| Crystal | Space group | Functional | Remark | Magnetic moment [μB/atom] |
|---|---|---|---|---|
| Pd8BrF15 | R3, no. 146 | r²SCAN0 | - | 0.00 |
| DyCuO2 | R-3m, no. 166 | hybrid DFT (HSE06) | 4f moments left out | 0.00 |